Within PBEsol, the (0001) intermetallic TiPt2Al4 surface in R-3m (film thickness 13.8 Å) is found to have a density of states N(E) averaged over approximately E_F ± 0.2 eV of 0.612 states/eV per atom, a spin polarization near E_F of 43.37 % and a highest spin moment of any atom of 0.333 Bohr magnetons.